Simulation summary

cluster of 4 Mg atoms on α-cristobalite SiO2(101) terminated by 2.4 OSi(CH3)3 and 2.4 OH groups per square nanometer, lowest form found, unreacted with the surface by r2SCAN+rVV10 (remark: this method missed its lab check; includes a change of depth between the clusters) → fragmentation energy, N → 2 + 2 atoms, both fragments adsorbed 1.16 eV
Mo_4 on clean α-MoO3(010), lowest form found, unreacted with the surface by r2SCAN+rVV10 (remark: this method missed its lab check; an atom lies within the surface; includes a change of depth between the clusters; a larger cell may hold a lower, longer shape; the program warned about an electronic state) → fragmentation energy, N → 2 + 2 atoms, both fragments adsorbed -0.88 eV
cluster of 4 Mn atoms on the bare InP(110) surface, lowest form found, unreacted with the surface by r2SCAN+rVV10 (remark: this method missed its lab check; an atom lies within the surface; includes a change of depth between the clusters; rests on an intact structure that is metastable against reacting with the surface; its magnetic state differs between methods) → fragmentation energy, N → 2 + 2 atoms, both fragments adsorbed 1.39 eV